Simulation summary

zinc blende InP, phosphorus vacancy, charge +2, spin 1/2, about C3v symmetry, nucleus: P with 4 In at 2.51 to 2.59 Å, 2.51 Å from the atom with the most spin, mean of 6 alike | hybrid DFT (HSE06) (remark: this charge is never the stable one; the isotropic part lacks core polarization) | weakest principal phosphorus-31 hyperfine coupling: 2.35 MHz | ³¹P principal hyperfine coupling constant (intermediate in magnitude): 3.45 MHz | ³¹P principal hyperfine coupling constant (largest in magnitude): 17.1 MHz